Computed values

[LAK on r²SCAN geometries] InAs (F-43m) with Pb on 1.56% of the In sites (2.8×10²⁰ cm⁻³), periodic array of neutral dopants, at the undoped r2SCAN+rVV10 lattice, no spin-orbit coupling (remark: not checked against measurements; dopant states pin the Fermi level, so the carrier count is an estimate): Pb character of the CBM = 6.5 %, conduction band edge spin splitting (minority minus majority) = 0.124 eV
[RPBE//r²SCAN+rVV10] low-cristobalite SiO₂(101) with 4.9 single silanol groups per square nanometre, reaction O-VO(OiPr)2* + H2O → O-V(OH)2(OiPr)2* (addition across a double bond; following O-H* + VO(OiPr)3 → O-VO(OiPr)2* + iPrOH; the grafted V is bonded to one O of the surface), surface cell area 1.63 nm² (remark: not checked against measurements; a higher saddle may lie on the way): activation barrier relative to the adsorbed state = 1.38 eV, apparent barrier referenced to separated reactants = 1.00 eV, activation energy of the reverse reaction = 0.19 eV
[r²SCAN+rVV10] vitreous GeSe, reaction Ge-Se + H2 → Ge-H + H-Se of one molecule with one Ge-Se bond, single 2.53 Å Ge-Se bond singled out for a low TS, attacked Ge center bearing 2 Se and 1 Ge, outgoing Se attached to 2 Ge with its other bond 99° from the one that breaks (remark: this method missed its lab check on reaction energies; a learned potential made the glass): reaction free energy (25 °C, 1 bar of each gas) = 1.12 eV, reaction free energy (400 °C, 1 bar of each gas) = 1.57 eV, reaction free energy (900 °C, 1 bar of each gas) = 2.16 eV
[r²SCAN+rVV10] F₂ on hydroxylated β-Ga₂O₃(010) with 5.8 μ1-OH and 5.8 bridging OH per nm², adsorbed without dissociation, 0.73/nm² (remark: partly dissociated, with a bond stretched by over 18%; at best metastable, as a reacted form is lower in r2SCAN+rVV10): adsorbate charge state from Bader charge analysis (net charge, electron gain negative) = -0.45 e, ΔE_vac on adsorption = 0.63 eV
[PBEsol on HSE06 geometries] monoclinic hafnium oxide (space group P2₁/c, No. 14), substitutional osmium impurity at the hafnium site, charge -3, spin 1/2, about C1 symmetry, nucleus: Os with 4 O at 1.97 to 2.09 Å and 1 Hf at 2.62 Å, part of the defect and with the most spin (remark: transition-metal guests' couplings missed their lab check; this charge is never the stable one; much of the isotropic part may be the PAW potential's error; the PAW potential made test molecules' isotropic parts too large; the orbital term is left out, and may be large; the isotropic part lacks core polarization): ¹⁸⁹Os isotropic hyperfine coupling constant = -174 MHz
[PBEsol on HSE06 geometries] HfSiO4 (space group I41/amd), P on Si's site next to interstitial H, charge -1, spin 1/2, about C1 symmetry (remark: this charge is never the stable one): spin population summed over all H atoms = 0.08 electrons, spin population summed over all Hf atoms = 0.11 electrons, spin population summed over all O atoms = 0.39 electrons, spin population summed over all P atoms = 0.39 electrons, spin population summed over all Si atoms = 0.03 electrons
[ωB97X-D3(BJ)] transition state of the gas-phase protolysis MoCp2Cl2 + N2H4 → Mo(NH2NH)CpCl2 + CpH, step 1 of 2 on the triplet surface: magnitude of the imaginary wavenumber = 148 cm^-1, net Hirshfeld charge on the first reactant moiety = -0.36 e, summed atomic spin populations Σρ_spin of the reactant 1 fragment = 1.96
[HSE06 on r²SCAN geometries] amorphous InGaZnO_x (In/Ga/Zn molar ratio 2/1/3), O atom (bonded to 2 In and 1 Zn; to 3 In and 1 Zn without the defect; 2.86 Å from the defect) at an O vacancy (charge +2; the missing O was bonded to 2 In and 1 Zn; nearest metals Zn at 2.4 Å, Zn at 2.6 Å, In at 2.7 Å, In at 3.0 Å and In at 3.1 Å) (remark: such values missed their lab check; a learned potential made the glass): ¹⁷O QCC (C_Q) = 3.08 MHz
[harmonic transition-state theory on r²SCAN+rVV10//rev-vdW-DF2] reaction Si2H6* → SiH3SiH2* + H* on Si-terminated MnP-type RhSi(011) (axes b < a < c) precovered with 4.4 PF3 per nm², 1.58 nm² surface supercell (remark: the same calculation in rev-vdW-DF2 missed its lab check on clean surfaces' barriers; an adsorbed state may be short-lived): lg(k_fwd/s⁻¹) at 200 °C = 12.0, lg(k_fwd/s⁻¹) at 300 °C = 11.8, lg(k_fwd/s⁻¹) at 400 °C = 11.7, lg(k_rev/s⁻¹) at 300 °C, site-normalised, unit coverages = 8.0
[r²SCAN+rVV10] adsorbate-free Ir(111), F atom (in F5W; bonded to W; F-W 1.83 Å; one of 2 alike) of the adsorbed product of the step WF6 → WF5* + F*, adsorbed at a surface density of 0.98 × 10¹⁴ per cm² (remark: the product may have lower forms): height relative to the topmost heavy atom of the surface before adsorption = 3.1 Å
[r²SCAN on r²SCAN+rVV10 geometries] bare Ge(100) p(2×2) surface with tilted dimers, Cl atom (bonded to Al, and to Ge of the surface) of intact adsorbed AlMe2Cl, adsorbed at a surface density of 0.78 × 10¹⁴ per cm² (remark: at best metastable, as a reacted form is lower): Cl Bader charge (ground state) = -0.71 e, Bader atomic charge q(Cl) in the core-hole final state, hole charge counted = -0.04 e, Bader electrons gained by the adsorbate upon core-hole creation (overestimates the charge transfer) = 0.29
[HISS] V_Al + 3 H near the a-Al₂O₃/a-InGaZnO₄ interface, in the amorphous Al₂O₃, 1.8 Å away from interface 1 (remark: one site in one model; not checked against measurements): ΔE_pass relative to H₂ molecules, E_F at mid-gap of a-InGaZnO₄ (negative = exothermic) = -8.46 eV
[hybrid DFT (HSE06)] isolated tantalum adatom on an unsupported 2H-WS₂ monolayer (remark: the same atoms are lower as another defect; such sites, shapes and spins missed their lab check): net magnetic moment from spin at q = +2 = 3 μ_B, separation between the Ta atom and its closest neighbour, S, for q = +2 = 2.42 Å, z(Ta) − z(outer atomic plane), charge state q = +2 = 1.56 Å, Ta Bader charge, charge state +2 = 1.34 e, net magnetic moment from spin at q = +1 = 0.0 μ_B, separation between the Ta atom and its closest neighbour, S, for q = +1 = 2.30 Å
[PBEsol on HSE06+D3(BJ) geometries] non-crystalline HfO₂ on top of a single WS₂ monolayer, O vacancy (charge +2; 1.1 Å into the amorphous HfO2 from the interface; nearest its centre are O at 1.1 Å, Hf at 1.9 Å and Hf at 2.5 Å) in a stack (remark: atoms' shifts narrowly missed their lab check; one small model of the interface; atoms move off their sites; the defect has rebonded away from its first site): defect-induced initial-state Hf 4f core-level shift for one atom 3.0 Å from the defect center = 0.62 eV, initial-state O 1s BE shift due to the defect for the atom with the lower of 2 distinct values 3.2 Å from its center = 0.39 eV, initial-state O 1s BE shift due to the defect for the atom with the higher of 2 distinct values 3.2 Å from its center = 0.60 eV, defect-induced initial-state O 1s core-level shift for one atom 3.3 Å from the defect center = 0.29 eV, initial-state S 2p BE shift due to the defect for the atom with the lower of 2 distinct values 3.4 Å from its center = 0.24 eV, initial-state S 2p BE shift due to the defect for the atom with the higher of 2 distinct values 3.4 Å from its center = 0.30 eV
[r²SCAN with HSE06 band edges + a polaron self-interaction correction] Al₃YN₄ (space group Cm, No. 8), substitutional potassium impurity at the aluminum site, chemically ordered alloy, host site 2a with 4-fold N coordination, d_avg = 1.95 Å, in the growth limit that most favors the defect, μ_K = 0 eV and μ_Al = -2.23 eV vs. the elements (remark: the host itself is unstable; the chemical potentials are unsure; not checked against measurements): formation energy E_f of the defect with charge -1 for a Fermi level at the top of the valence band = 5.96 eV
[ωB97X-D3(BJ)] saddle point for the gas-phase TaF₄I + HI → TaF₃I₂ + HF protonolysis reaction, via the spin-singlet route: Ta-F distance (breaking bond) = 2.06 Å, breaking-bond Ta-F MBO = 0.59, H-I distance (breaking bond) = 1.82 Å, breaking-bond H-I MBO = 0.60, length of the forming Ta–I bond = 2.93 Å, Mayer bond order of the developing tantalum–iodine bond = 0.50
[hybrid DFT (HSE06)] V_O + 2 H near the a-ZrO₂/a-Al₂O₃ interface, in the amorphous Al₂O₃, 0.1 Å away from interface 1 (remark: one site in one model; the defect moves or rebonds away from this site; not checked against measurements): binding energy of 2 H relative to free atoms (positive = bound), in charge state +1 before and after = 3.39 eV
[rev-vdW-DF2] bare Cu(110) substrate, ordered monolayer of the phosphonic acid C4H11O3P (R-PO(OH)2 → RPO3H* + ½ H2, R = butyl), 1-molecule cell, 3.72 molecules/nm² (remark: not checked against measurements; a thicker slab binds a little more weakly): ΔE_rxn per molecule (vs uncoated surface + gas, negative if favourable) = -2.20 eV, ΔE_rxn per unit area (vs uncoated surface + gas, negative if exothermic) = -8.2 eV/nm²
[PW6B95-D3(BJ)//ωB97X-D3(BJ)] gas-phase silylation MoH2(EtCp)2 + SiH4 → MoH2(EtCp)(SiH3) + EtCpH, EtCpH: 1-ethylcyclopentadiene (remark: not checked against measurements; the saddle lies below the separated products; part of the path wasn't followed, so the barrier may be higher): enthalpy of activation at 298 K (singlet pathway, from separated reactants) = 170.1 kJ mol⁻¹
[PBEsol ΔSCF on r²SCAN+rVV10 geometries] pristine C54 TiSi₂(001), F atom (bonded to Ti of the surface; one of 3 alike) of reacted SF4 (split into S (on Si and Ti), 3 × F (on Ti) and F (on Si and Ti)), adsorbed at a surface density of 0.64 × 10¹⁴ per cm² (remark: not checked against measurements; the thin slab distorts; the surface is metastable, as it has a lower form; other products may be lower): ΔE_B(F 1s) + Φ(adsorbate-free surface), relative to the average over 4 F bonded to S in gaseous SF₄ = -6.27 eV
[rev-vdW-DF2] SiH₂Cl₂(ads) → SiHCl₂(ads) + H(ads) on Si-terminated IrSi(011), axes b < a < c, at an Ir precoverage of 19.1 nm⁻², 1.57 nm² surface supercell (remark: this method missed its lab check on clean surfaces' barriers; the surface itself rearranges; it may split as it lands; the saddle is mainly another motion than the bond's breaking): barrier height from the adsorbed reactant to the transition state = 0.10 eV
[harmonic transition-state theory on optB88-vdW//rev-vdW-DF2] Ni(CO)* → Ni* + CO* on the Al-terminated (100) surface of NiAl (remark: the same calculation in rev-vdW-DF2 missed its lab check on barriers; the barrier may be too low, as DFT didn't follow the whole path): lg(k_fwd/s⁻¹) at 200 °C = 1.6, lg(k_fwd/s⁻¹) at 300 °C = 3.6, lg(k_fwd/s⁻¹) at 400 °C = 4.9, lg(k_rev/s⁻¹) at 300 °C, site-normalised, unit coverages = 5.9
[r²SCAN+rVV10] CHF₃ on clean InP(110), adsorbed without dissociation, 0.68/nm² (remark: this method missed its lab check): adsorbate binding energy E_b (more negative = stronger binding) = -0.36 eV
[rev-vdW-DF2//r²SCAN+rVV10] surface formed by adsorbing HBr on bare rutile SnO₂(110) at an areal density of 3.1 nm⁻², reaction HBr(g) → HBr(surface, split or whole), surface unit cell of 1.29 nm² (remark: not checked against measurements; sensitive to the slab's thickness): cumulative average reaction energy up to this coverage, starting from zero = -2.12 eV, mean reaction energy between 2.3 nm⁻² and this coverage = -1.77 eV